Calculated properties

1. Sr4Au2AsP in P2/m: hybrid DFT (HSE06) avg. NN distance at the Sr site (6 neighbors) 3.209 Å
2. monoclinic SrP₄ in P2₁/c: hybrid DFT (HSE06) avg. NN distance at the Sr site (6 neighbors) 3.133 Å